Computed values

compound  symmetry  case  measured  functional  result
Sr2TiSi2O8  P4bm  -  -  DFT-HSE06  calculated least direct gap 6.18 eV; calculated band gap with spin-orbit coupling 6.08 eV; density 3.78 g/cm³; energy above competing phases 34 meV/atom
zirconium digermanide  Cmcm  (001) face  -  r²SCAN+rVV10  surface energy 1.44 J/m2
HfSb  P2_13  (100) face  -  DFT-r2SCAN  work function 4.05 eV
sodium molybdate  Fd-3m  -  optical gap = 4.57 eV (absorption edge from [F(R)hv]^2 plot, UV-Vis diffuse reflectance)  DFT-r2SCAN  calculated band gap 4.86 eV
Ba3Cl2Ge  Immm  -  -  r²SCAN+rVV10  bulk modulus 25 GPa
TeY2Zn2  R-3m  (01-15) face  -  RPBE  adsorption energy of C by RPBE 1.78 eV; adsorption energy of O by RPBE -2.01 eV; adsorption energy of C less that of O by RPBE 3.79 eV
Ga3Sc4Si  Pmm2  -  -  r²SCAN, Reuss's bound at 300 K  Reuss bulk modulus at 300 K by r2SCAN 84.6 GPa
BiAsSe3  R3m  (01-18) surface  -  r²SCAN+D4  surface energy 0.28 J/m2